{"compound": "hydroxylated α-Al2O3(0001), with 15.3 bridging OH per nm²", "system": "C atom (bonded to 3 H and C; one of 6 alike) of intact adsorbed In(acac)3, coverage 0.73 per nm²", "method": "PBEsol ΔSCF on r2SCAN+rVV10 geometries", "remark": "its lab check passed, but had no case like this", "E_B(C 1s) (adsorbate-free surface E_vac = 0, calibrated to one experimental line) [eV]": 289.53}